First-principles data

TaCsSiS$_{5}$ in P$\bar{1}$, triclinic by r2SCAN+rVV10 -> mean Bader charge (Cs) 0.84 e, mean Bader charge (Ta) 2.22 e, mean Bader charge (Si) 2.68 e, mean Bader charge (S) -1.15 e
C$_{16}$H$_{11}$Cl$_{2}$CuN$_{3}$O$_{2}$ in P$\bar{1}$, triclinic by r2SCAN+rVV10 -> mean Bader charge (Cu) 1.06 e, mean Bader charge (C) 0.28 e, mean Bader charge (O) -1.19 e, mean Bader charge (N) -1.01 e, mean Bader charge (H) 0.10 e, mean Bader charge (Cl) -0.63 e
MoVSb$_{4}$ in Cm, monoclinic by DFT (r2SCAN) -> mean Bader charge (V) 0.92 e, mean Bader charge (Mo) 0.34 e, mean Bader charge (Sb) -0.31 e
Al$_{2}$NiCo in P4/mmm, tetragonal by DFT (r2SCAN) -> mean Bader charge (Co) -1.96 e, mean Bader charge (Ni) -1.90 e, mean Bader charge (Al) 1.93 e
YbBr$_{2}$ in Pbcn, orthorhombic by r2SCAN+rVV10 -> mean Bader charge (Yb) 1.55 e, mean Bader charge (Br) -0.78 e
MnFe$_{2}$Si in P4/mmm, tetragonal by DFT (r2SCAN) -> mean Bader charge (Fe) 0.05 e, mean Bader charge (Mn) 0.30 e, mean Bader charge (Si) -0.39 e
Mg$_{17}$LaCa in R3m, rhombohedral by DFT (r2SCAN) -> mean Bader charge (Ca) 1.33 e, mean Bader charge (La) 1.13 e
TiCuNaO$_{3}$ in Pnma, orthorhombic by DFT (r2SCAN) -> mean Bader charge (Na) 0.87 e, mean Bader charge (Cu) 0.56 e, mean Bader charge (Ti) 2.30 e, mean Bader charge (O) -1.24 e
In$_{2}$PtLa in Cmcm, orthorhombic by DFT (r2SCAN) -> mean Bader charge (La) 1.58 e, mean Bader charge (Pt) -1.54 e, mean Bader charge (In) -0.02 e
Pu$_{2}$ZnBa$_{3}$O$_{9}$ in P$\bar{3}$m1, trigonal by r2SCAN+U -> mean Bader charge (Ba) 1.59 e, mean Bader charge (Zn) 1.39 e, mean Bader charge (Pu) 2.52 e, mean Bader charge (O) -1.25 e
HfBaSb$_{2}$ in R$\bar{3}$m, rhombohedral by r2SCAN+rVV10 -> mean Bader charge (Ba) 1.24 e, mean Bader charge (Hf) 1.63 e, mean Bader charge (Sb) -1.43 e
Ga$_{12}$PdY$_{2}$ in P4/nbm, tetragonal by DFT (r2SCAN) -> mean Bader charge (Y) 1.64 e, mean Bader charge (Pd) -0.97 e, mean Bader charge (Ga) -0.19 e
Mg$_{2}$Fr$_{2}$S$_{3}$ in C2/m, monoclinic by r2SCAN+rVV10 -> mean Bader charge (Fr) 0.79 e, mean Bader charge (Mg) 1.67 e, mean Bader charge (S) -1.64 e
Ga$_{5}$Zn$_{2}$Ag$_{4}$ in C2/m, monoclinic by DFT (r2SCAN) -> mean Bader charge (Ag) -0.17 e, mean Bader charge (Zn) 0.17 e, mean Bader charge (Ga) 0.07 e
AuPd$_{2}$Ca$_{6}$ in Immm, orthorhombic by DFT (r2SCAN) -> mean Bader charge (Ca) 1.12 e, mean Bader charge (Pd) -2.18 e, mean Bader charge (Au) -2.34 e
AlFeMnS$_{4}$ in P4$_{1}$22, tetragonal by DFT (r2SCAN) -> mean Bader charge (Mn) 1.24 e, mean Bader charge (Fe) 1.35 e, mean Bader charge (Al) 2.37 e, mean Bader charge (S) -1.24 e
Rh$_{4}$La$_{2}$GeP$_{3}$ in P$\bar{4}$m2, tetragonal by DFT (r2SCAN) -> mean Bader charge (La) 1.58 e, mean Bader charge (Rh) -0.47 e, mean Bader charge (Ge) 0.17 e, mean Bader charge (P) -0.49 e
ZrZnLa$_{2}$O$_{6}$ in R$\bar{3}$, rhombohedral by DFT (r2SCAN) -> mean Bader charge (La) 2.13 e, mean Bader charge (Zn) 1.37 e, mean Bader charge (Zr) 2.59 e, mean Bader charge (O) -1.37 e
In$_{5}$NiY in P4/mmm, tetragonal by DFT (r2SCAN) -> mean Bader charge (Y) 1.47 e, mean Bader charge (Ni) -0.51 e, mean Bader charge (In) -0.19 e
Ni2ScAsO6 in R3 by r2SCAN+U -> mean Bader charge (Ni) 1.32 e, mean Bader charge (Sc) 2.12 e, mean Bader charge (As) 2.85 e, mean Bader charge (O) -1.27 e
InTi$_{3}$ in I4/mmm, tetragonal by DFT (r2SCAN) -> mean Bader charge (Ti) 0.50 e, mean Bader charge (In) -1.51 e
PdNi$_{6}$Mo in P4/mmm, tetragonal by DFT (r2SCAN) -> mean Bader charge (Mo) 0.82 e, mean Bader charge (Ni) -0.07 e, mean Bader charge (Pd) -0.41 e
Al$_{3}$Pt$_{2}$Sr$_{4}$ in C2/m, monoclinic by DFT (r2SCAN) -> mean Bader charge (Sr) 1.20 e, mean Bader charge (Pt) -2.95 e, mean Bader charge (Al) 0.37 e
Fe2CoRhP2 in Pmc21 by DFT (r2SCAN) -> mean Bader charge (Fe) 0.47 e, mean Bader charge (Co) 0.14 e, mean Bader charge (Rh) -0.07 e, mean Bader charge (P) -0.51 e
Mg$_{5}$Ba in F$\bar{4}$3m, cubic by DFT (r2SCAN) -> mean Bader charge (Ba) 0.90 e, mean Bader charge (Mg) -0.18 e
Mg$_{2}$ScO$_{5}$B in Pbam, orthorhombic by DFT (r2SCAN) -> mean Bader charge (Mg) 1.76 e, mean Bader charge (Sc) 2.08 e, mean Bader charge (B) 2.41 e, mean Bader charge (O) -1.60 e
Sc$_{3}$SiC in P4/mbm, tetragonal by DFT (r2SCAN) -> mean Bader charge (Sc) 1.55 e, mean Bader charge (Si) -2.29 e, mean Bader charge (C) -2.35 e
ZrI$_{4}$ in C2/c, monoclinic by r2SCAN+rVV10 -> mean Bader charge (Zr) 2.00 e, mean Bader charge (I) -0.50 e
Au$_{3}$Na$_{4}$CsF$_{12}$ in Im$\bar{3}$, cubic by DFT (r2SCAN) -> mean Bader charge (Cs) 0.92 e, mean Bader charge (Na) 0.91 e, mean Bader charge (Au) 1.27 e, mean Bader charge (F) -0.69 e
SnBiBa$_{2}$S$_{5}$ in Cmc2$_{1}$, orthorhombic by r2SCAN+rVV10 -> mean Bader charge (Ba) 1.51 e, mean Bader charge (Bi) 1.26 e, mean Bader charge (Sn) 1.27 e, mean Bader charge (S) -1.11 e
HfNi5Ge in P4/mmm by DFT (r2SCAN) -> mean Bader charge (Hf) 1.60 e, mean Bader charge (Ni) -0.33 e, mean Bader charge (Ge) 0.06 e
Pu$_{2}$AcCs$_{3}$S$_{6}$ in C2/m, monoclinic by r2SCAN+rVV10 -> mean Bader charge (Cs) 0.78 e, mean Bader charge (Ac) 2.05 e, mean Bader charge (Pu) 1.84 e, mean Bader charge (S) -1.35 e